Computed values

When the (102) surface plane of Li2Ti5Mo3O20 (Pnc2) is calculated with r2SCAN, the specific surface energy is 0.90 J/m². We ran r2SCAN+rVV10 on the (101) surface plane of Zn2Ga2Te3 (I41/amd) and found that its specific surface energy is 0.62 J/m². When the (011) surface plane of Mg2CdAs2 (Fdd2) is calculated with r2SCAN+rVV10, the specific surface energy is 0.68 J/m². We ran r2SCAN+rVV10 on the (10-11) surface plane of HgIn2Te4 (R3) (remark: may be polar) and found that its specific surface energy is 0.42 J/m².